HSE12s run on WNi3Zn2 (P4/mmm), (110) surface, 3.8 Å film finished: work function φ = 4.17 eV
r²SCAN+rVV10 run on Co2Ge3 (C2/c), (010) surface, 7.4 Å film finished: work function φ = 4.57 eV
HISS run on Mn2FeSn(110) slab (F-43m), 8.4 Å slab finished: work function φ = 4.20 eV
HSE03 run on iridium diboride(100) slab (Pmmn), 7.8 Å slab finished: work function φ = 5.22 eV
HSE run on TaRu3Ge2(101) slab (P4/mmm), 11.4 Å slab finished: work function φ = 4.59 eV
GGA-PBEsol run on W3MoC4 (P-6m2), (11-20) surface, 7.2 Å film finished: work function φ = 4.63 eV
r²SCAN run on VGa2Al8 (P-1), (001) surface, 13.9 Å film finished: work function φ = 4.36 eV
r²SCAN run on Sc2ZrAl6(10-10) slab (P6/mmm), 6.6 Å slab finished: work function φ = 4.28 eV